{"formula": "theta-TaN", "sg": "P-6m2", "xc": "PBEsol", "density of states within about 0.2 eV of the Fermi energy [states/eV per atom]": 0.037}
{"formula": "CdZnSeTe", "sg": "R3m", "xc": "PBEsol", "density of states within about 0.2 eV of the Fermi energy [states/eV per atom]": 0.317, "avg. Fermi velocity v_F [10⁵ m/s]": 5.477}
{"formula": "ordered FeSe0.5S0.5", "sg": "Pmc2_1, No. 26", "xc": "r2SCAN", "remark": "doubtful", "density of states within about 0.2 eV of the Fermi energy [states/eV per atom]": 0.426}
{"formula": "MoSi3C4", "sg": "P3m1, No. 156", "xc": "GFN1-xTB (tight binding)", "density of states within about 0.2 eV of the Fermi energy [states/eV per atom]": 0.426}
{"formula": "NbS2", "case": "isolated sheet, on the lattice of VS2", "xc": "LDA", "density of states within about 0.2 eV of the Fermi energy [states/eV per atom]": 0.810}
{"formula": "ordered NbAs0.25P0.75", "sg": "C2, No. 5", "xc": "r2SCAN", "remark": "doubtful", "density of states within about 0.2 eV of the Fermi energy [states/eV per atom]": 0.102}
{"formula": "Pb2TiRuO6", "sg": "I4/m, No. 87", "case": "-1.6% uniaxial strain along [001]", "xc": "r2SCAN", "density of states within about 0.2 eV of the Fermi energy [states/eV per atom]": 0.237, "DOS spin polarization near E_F [%]": -100, "maximum site-projected spin moment [Bohr magnetons]": 1.094, "E_strain [meV atom⁻¹]": 2.212, "uniaxial stress (tension positive) [GPa]": -3.695}
{"formula": "ScP2S4I", "sg": "P4/mmm, No. 123", "case": "at 1.5 GPa", "xc": "PBEsol+SOC", "density of states within about 0.2 eV of the Fermi energy [states/eV per atom]": 0.286}
{"formula": "LaNiLi", "sg": "P-62m", "xc": "PBE+SOC", "density of states within about 0.2 eV of the Fermi energy [states/eV per atom]": 0.623}
{"formula": "Hf3Zr2N5", "sg": "Immm", "xc": "MS2", "density of states within about 0.2 eV of the Fermi energy [states/eV per atom]": 0.301}
{"formula": "ZrRuSi", "sg": "P-62m, No. 189", "xc": "PBEsol", "density of states within about 0.2 eV of the Fermi energy [states/eV per atom]": 0.439}
{"formula": "TaVCrC", "sg": "P-3m1, No. 164", "xc": "WC", "density of states within about 0.2 eV of the Fermi energy [states/eV per atom]": 0.728}
{"formula": "VPd3Ni2SiGe2", "sg": "Pm, No. 6", "case": "-1.2% biaxial strain in the (001) plane", "xc": "revPBE", "density of states within about 0.2 eV of the Fermi energy [states/eV per atom]": 0.612, "DOS spin polarization near E_F [%]": -14.38, "maximum site-projected spin moment [Bohr magnetons]": 1.275}
{"formula": "Gd2YO2", "sg": "I4/mmm, No. 139", "xc": "PBE", "density of states within about 0.2 eV of the Fermi energy [states/eV per atom]": 1.024, "DOS spin polarization near E_F [%]": -23.94, "maximum site-projected spin moment [Bohr magnetons]": 6.886}
{"formula": "Nb2InC MAX phase", "sg": "P6_3/mmc, No. 194", "case": "+1.5% biaxial strain in the (11-20) plane, other dimensions held", "xc": "revTPSS", "density of states within about 0.2 eV of the Fermi energy [states/eV per atom]": 0.458}
{"formula": "WTiTe4", "case": "isolated sheet", "xc": "PBEsol", "density of states within about 0.2 eV of the Fermi energy [states/eV per atom]": 0.682}
{"formula": "AgCu3Co2Sn2", "sg": "Amm2, No. 38", "xc": "PBEsol", "density of states within about 0.2 eV of the Fermi energy [states/eV per atom]": 0.717, "DOS spin polarization near E_F [%]": -32.85, "maximum site-projected spin moment [Bohr magnetons]": 0.843}
{"formula": "ordered Ga1.5Al0.5NAs", "sg": "P3m1, No. 156", "case": "at 10 GPa", "xc": "WC", "density of states within about 0.2 eV of the Fermi energy [states/eV per atom]": 0.138}
{"formula": "TiMoC", "sg": "P3m1, No. 156", "xc": "PBE", "density of states within about 0.2 eV of the Fermi energy [states/eV per atom]": 0.631, "avg. Fermi velocity v_F [10⁵ m/s]": 1.995}
{"formula": "Ba2FeSnO6", "sg": "P4/mmm, No. 123", "case": "-1.5% uniaxial strain along [001]", "xc": "PBEsol", "remark": "doubtful", "density of states within about 0.2 eV of the Fermi energy [states/eV per atom]": 0.100, "DOS spin polarization near E_F [%]": 3.68}
{"formula": "Ti2CS2", "sg": "I4/mmm, No. 139", "case": "-1% biaxial strain in the (001) plane", "xc": "PBE+D3(BJ)", "remark": "doubtful", "density of states within about 0.2 eV of the Fermi energy [states/eV per atom]": 0.236}
{"formula": "CaZn2PSb", "sg": "P3m1", "xc": "LDA", "density of states within about 0.2 eV of the Fermi energy [states/eV per atom]": 0.055}
{"formula": "FeMnCdPb", "sg": "P4mm", "xc": "SCAN", "density of states within about 0.2 eV of the Fermi energy [states/eV per atom]": 0.481, "avg. Fermi velocity v_F [10⁵ m/s]": 4.367, "DOS spin polarization near E_F [%]": -36.09, "maximum site-projected spin moment [Bohr magnetons]": 3.982}
{"formula": "RuNiAl2", "sg": "P4/mmm, No. 123", "case": "+2% biaxial strain in the (110) plane, other dimensions held", "xc": "PBEsol", "density of states within about 0.2 eV of the Fermi energy [states/eV per atom]": 0.360, "avg. Fermi velocity v_F [10⁵ m/s]": 5.191, "E_strain [meV atom⁻¹]": 13.37, "mean in-plane stress σ_∥ (positive = tensile) [GPa]": 8.409}